{"formula": "In6P2Sb3As", "sg": "Pmm2, orthorhombic", "xc": "DFT-r2SCAN", "formation energy referenced to the Pmm2 phases of In3PAs2 and In3PSb2 [meV atom⁻¹]": 15.15}
{"formula": "In3PSbAs", "sg": "Pmm2, orthorhombic", "xc": "DFT-PBEsol", "formation energy referenced to the Pmm2 phases of In3PAs2 and In3PSb2 [meV atom⁻¹]": 2.389}